DFT results

| formula | space group | system | functional | remark | result |
|---|---|---|---|---|---|
| YReCo4 | F-43m, #216 | - | DFT (r2SCAN) | doubtful: two programs disagree under PBEsol | density of states within about 0.2 eV of the Fermi level 0.962 states/eV per atom; largest spin moment on one atom 1.804 μB |
| KYNb2O6 | I-42m, #121 | - | DFT (LDA) | - | density of states within about 0.2 eV of the Fermi level 0.382 states/eV per atom |
| Au3Ag | Pmm2 | - | PBEsol+SOC | doubtful | density of states within about 0.2 eV of the Fermi level 0.333 states/eV per atom |
| CaZn | Pm-3m, #221 | - | DFT (LDA) | - | density of states within about 0.2 eV of the Fermi level 0.631 states/eV per atom; mean Fermi velocity 6.102 10⁵ m/s |
| Hg2CuTi-type Mn2CoGe | - | +3.6% uniaxial strain along [110] | DFT (PBEsol) | doubtful | density of states within about 0.2 eV of the Fermi level 0.795 states/eV per atom; mean Fermi velocity 1.247 10⁵ m/s; spin polarisation near the Fermi level 95.72 %; largest spin moment on one atom 2.646 μB; energy relative to the unstrained cell 11.05 meV/atom; uniaxial stress, positive in tension 9.233 GPa |
| V3W5 | Im-3m | +1.2% uniaxial strain along [111] | MS-B86bl | - | density of states within about 0.2 eV of the Fermi level 0.553 states/eV per atom |
| TaRu | P4/mmm | at 4 GPa | BLYP | - | density of states within about 0.2 eV of the Fermi level 1.085 states/eV per atom; mean Fermi velocity 4.662 10⁵ m/s |
| Hf4BP3 | Pm-3m | at 3 GPa | DFT (PBEsol) | - | density of states within about 0.2 eV of the Fermi level 0.353 states/eV per atom |
| LaPtAlGe | Cmcm, #63 | -1% uniaxial strain along [010] | DFT (r2SCAN) | - | density of states within about 0.2 eV of the Fermi level 0.577 states/eV per atom; energy relative to the unstrained cell 0.558 meV/atom; uniaxial stress, positive in tension -0.942 GPa |
| HfNb3C2P2 | P3m1, #156 | on the lattice of TiNb3C2P2 | DFT (PBEsol) | - | density of states within about 0.2 eV of the Fermi level 0.233 states/eV per atom |
| InSn | P-6m2, #187 | - | DFT (r2SCAN) | - | density of states within about 0.2 eV of the Fermi level 0.502 states/eV per atom |
| Zr2Al2C3 | C2/m, #12 | - | DFT (PBEsol) | - | density of states within about 0.2 eV of the Fermi level 0.324 states/eV per atom |
| Zr3Rh2Ga4 | P-6 | at 16 GPa | DFT (PBEsol) | - | density of states within about 0.2 eV of the Fermi level 0.282 states/eV per atom |
| LaInGa | P6_3/mmc, #194 | - | WC | - | density of states within about 0.2 eV of the Fermi level 0.595 states/eV per atom |
| V5CoSi2 | P-4m2, #115 | - | optB86b-vdW | - | density of states within about 0.2 eV of the Fermi level 0.801 states/eV per atom |
| Sn4C3O | Cmmm | - | TPSS | - | density of states within about 0.2 eV of the Fermi level 0.196 states/eV per atom |
| TaCuAgAl | F-43m | - | SCAN | doubtful | density of states within about 0.2 eV of the Fermi level 0.568 states/eV per atom; mean Fermi velocity 3.808 10⁵ m/s |
| RbTiBr3 | P63/mmc | -2.4% biaxial strain in the (11-20) plane, other dimensions held | DFT (PBEsol) | - | density of states within about 0.2 eV of the Fermi level 0.454 states/eV per atom; largest spin moment on one atom 0.992 μB; energy relative to the unstrained cell 6.224 meV/atom; mean in-plane stress, positive in tension -1.452 GPa |
| Cu4LiAl | C2/m, #12 | - | DFT (PBEsol) | - | density of states within about 0.2 eV of the Fermi level 0.293 states/eV per atom |
| TiCoPtAl | Pmma, #51 | +1.5% uniaxial strain along [010] | DFT (PBEsol) | - | density of states within about 0.2 eV of the Fermi level 0.701 states/eV per atom; energy relative to the unstrained cell 1.193 meV/atom; uniaxial stress, positive in tension 1.584 GPa |
| LaIr2In2 | I4/mmm, #139 | - | optB86b-vdW | - | density of states within about 0.2 eV of the Fermi level 0.545 states/eV per atom |
| Mg2Ni3As | R-3m, #166 | - | DFT (PBEsol) | - | density of states within about 0.2 eV of the Fermi level 0.525 states/eV per atom |
| Pd3S | Cmcm, #63 | +1% biaxial strain in the (010) plane | WC | - | density of states within about 0.2 eV of the Fermi level 0.406 states/eV per atom |
| MoSnSe4 | Imm2, #44 | - | MS0 | - | density of states within about 0.2 eV of the Fermi level 0.260 states/eV per atom; spin polarisation near the Fermi level 61.53 %; largest spin moment on one atom 1.427 μB |
| HgGaSe2 | I4/mcm, #140 | - | optB88-vdW | - | density of states within about 0.2 eV of the Fermi level 0.414 states/eV per atom |
| V2MoAl | P4_2/mmc, #131 | -0.5% uniaxial strain along [110] | rSCAN | - | density of states within about 0.2 eV of the Fermi level 1.365 states/eV per atom |
| Ba4MgIn3 | R-3m, #166 | - | DFT (PBEsol) | - | density of states within about 0.2 eV of the Fermi level 0.790 states/eV per atom; shear modulus (Hill average) 14.01 GPa; Young's modulus (Hill average) 35.19 GPa; elastic constant C11 50.26 GPa; elastic constant C12 14.13 GPa; elastic constant C13 7.82 GPa |
| Hf3IrHg2Al3 | P-62m, #189 | at 12 GPa | DFT (LDA) | - | density of states within about 0.2 eV of the Fermi level 0.333 states/eV per atom |
| Y3RhAgPdGa3 | P-6, #174 | -0.75% uniaxial strain along [11-20] | DFT (PBEsol) | - | density of states within about 0.2 eV of the Fermi level 0.796 states/eV per atom; energy relative to the unstrained cell 0.173 meV/atom; uniaxial stress, positive in tension -0.548 GPa |
| IrCu3Al3 | R3m, #160 | - | DFT (r2SCAN) | - | density of states within about 0.2 eV of the Fermi level 0.361 states/eV per atom |
| VWB4 | Pmmm, #47 | +2% uniaxial strain along [100], other dimensions held | DFT (LDA) | - | density of states within about 0.2 eV of the Fermi level 0.464 states/eV per atom |
| CaScSb2 | I4/mmm, #139 | +3.6% biaxial strain in the (001) plane | LDA (VWN) | - | density of states within about 0.2 eV of the Fermi level 0.722 states/eV per atom |